- tetragonal AuGa5Te8 (space group #111), temperature: 600, bands: hse06, carriers: holes, doping: 19: AMSET without the carriers' screening of phonons (r²SCAN's bands fitted to HSE06's, with spin-orbit coupling) share of polar phonons in the pure crystal's scattering of holes at 600 K 81 %, rate at which polar phonons scatter holes in the pure crystal at 600 K 77.3 per ps, conductivity with 10¹⁹ holes per cm³ at 600 K by AMSET 35 S/cm, Seebeck coefficient with 10¹⁹ holes per cm³ at 600 K by AMSET 400 μV/K
- orthorhombic RaTaNbSe4 (space group #57): AMSET without the carriers' screening of phonons (r²SCAN's bands fitted to HSE06's, with spin-orbit coupling) share of polar phonons in the pure crystal's scattering of holes at 600 K 96 %, ratio of the best axis's peak power factor with holes at 600 K by AMSET to the worst axis's at that doping 2.2, peak power factor with holes at 600 K by AMSET along the best axis 19.3 μW/(cm K²), conductivity with 10¹⁹ holes per cm³ at 600 K by AMSET 48 S/cm, mobility with 10¹⁹ holes per cm³ at 600 K by AMSET 30 cm²/(V s)
- AgCuZn2Au2Si2Te8 (space group P2): AMSET without the carriers' screening of phonons (r²SCAN's bands fitted to HSE06's, with spin-orbit coupling) share of polar phonons in the pure crystal's scattering of holes at 600 K 96 %, ratio of the best axis's peak power factor with holes at 600 K by AMSET to the worst axis's at that doping 1.4, peak power factor with holes at 600 K by AMSET along the best axis 19.6 μW/(cm K²), conductivity with 10¹⁹ holes per cm³ at 600 K by AMSET 91 S/cm, mobility with 10¹⁹ holes per cm³ at 600 K by AMSET 57 cm²/(V s)
- rhombohedral BiSbTe3 (space group #160), temperature: 600, bands: hse06, carriers: holes, doping: 19: AMSET without the carriers' screening of phonons (r²SCAN's bands fitted to HSE06's, with spin-orbit coupling) share of polar phonons in the pure crystal's scattering of holes at 600 K 82 %, rate at which polar phonons scatter holes in the pure crystal at 600 K 71.1 per ps, conductivity with 10¹⁹ holes per cm³ at 600 K by AMSET 284 S/cm, Seebeck coefficient with 10¹⁹ holes per cm³ at 600 K by AMSET 95 μV/K
- tetragonal CuAu3Ga3AlTe8 (space group #81): AMSET without the carriers' screening of phonons (r²SCAN's bands fitted to HSE06's, with spin-orbit coupling) share of polar phonons in the pure crystal's scattering of holes at 600 K 95 %, ratio of the best axis's peak power factor with holes at 600 K by AMSET to the worst axis's at that doping 1.2, peak power factor with holes at 600 K by AMSET along the best axis 22.1 μW/(cm K²), conductivity with 10¹⁹ holes per cm³ at 600 K by AMSET 97 S/cm, mobility with 10¹⁹ holes per cm³ at 600 K by AMSET 60 cm²/(V s)
- CdGe7Te8 (space group R3m), temperature: 600, bands: hse06, carriers: holes, doping: 19: AMSET without the carriers' screening of phonons (r²SCAN's bands fitted to HSE06's, with spin-orbit coupling) share of polar phonons in the pure crystal's scattering of holes at 600 K 68 %, rate at which polar phonons scatter holes in the pure crystal at 600 K 46.7 per ps, Seebeck coefficient with 10¹⁹ holes per cm³ at 600 K by AMSET 349 μV/K
- tetragonal ZnSb2 (space group #92), temperature: 600, bands: hse06, carriers: holes, doping: 19: AMSET without the carriers' screening of phonons (r²SCAN's bands fitted to HSE06's, with spin-orbit coupling) share of polar phonons in the pure crystal's scattering of holes at 600 K 86 %, rate at which polar phonons scatter holes in the pure crystal at 600 K 12.6 per ps, conductivity with 10¹⁹ holes per cm³ at 600 K by AMSET 117 S/cm, Seebeck coefficient with 10¹⁹ holes per cm³ at 600 K by AMSET 354 μV/K
- monoclinic Cu2HgSiTe2S2 (space group #5): AMSET without the carriers' screening of phonons (r²SCAN's bands fitted to HSE06's, with spin-orbit coupling) share of polar phonons in the pure crystal's scattering of holes at 600 K 96 %, ratio of the best axis's peak power factor with holes at 600 K by AMSET to the worst axis's at that doping 2.1, peak power factor with holes at 600 K by AMSET along the best axis 28.4 μW/(cm K²), conductivity with 10¹⁹ holes per cm³ at 600 K by AMSET 73 S/cm, mobility with 10¹⁹ holes per cm³ at 600 K by AMSET 45 cm²/(V s)
- monoclinic La3CuO6 (space group #10): AMSET without the carriers' screening of phonons (r²SCAN's bands fitted to HSE06's, with spin-orbit coupling) share of polar phonons in the pure crystal's scattering of holes at 600 K 98 %, ratio of the best axis's peak power factor with holes at 600 K by AMSET to the worst axis's at that doping 4.6, peak power factor with holes at 600 K by AMSET along the best axis 4.6 μW/(cm K²), conductivity with 10¹⁹ holes per cm³ at 600 K by AMSET 1 S/cm, mobility with 10¹⁹ holes per cm³ at 600 K by AMSET 1 cm²/(V s)
- hexagonal HfI2 (space group #194), temperature: 600, bands: hse06, carriers: holes, doping: 19: AMSET without the carriers' screening of phonons (r²SCAN's bands fitted to HSE06's, with spin-orbit coupling) share of polar phonons in the pure crystal's scattering of holes at 600 K 67 %, rate at which polar phonons scatter holes in the pure crystal at 600 K 1.7 per ps, Seebeck coefficient with 10¹⁹ holes per cm³ at 600 K by AMSET 364 μV/K
- BaSn3S4 (space group Pm): AMSET without the carriers' screening of phonons (r²SCAN's bands fitted to HSE06's, with spin-orbit coupling) share of polar phonons in the pure crystal's scattering of holes at 600 K 96 %, ratio of the best axis's peak power factor with holes at 600 K by AMSET to the worst axis's at that doping 11.1, peak power factor with holes at 600 K by AMSET along the best axis 8.2 μW/(cm K²), conductivity with 10¹⁹ holes per cm³ at 600 K by AMSET 29 S/cm, mobility with 10¹⁹ holes per cm³ at 600 K by AMSET 18 cm²/(V s)
- rhombohedral Bi4CoRh3Te4 (space group #146), temperature: 600, bands: hse06, carriers: holes, doping: 19: AMSET without the carriers' screening of phonons (r²SCAN's bands fitted to HSE06's, with spin-orbit coupling) share of polar phonons in the pure crystal's scattering of holes at 600 K 80 %, rate at which polar phonons scatter holes in the pure crystal at 600 K 17.6 per ps, conductivity with 10¹⁹ holes per cm³ at 600 K by AMSET 385 S/cm, Seebeck coefficient with 10¹⁹ holes per cm³ at 600 K by AMSET 327 μV/K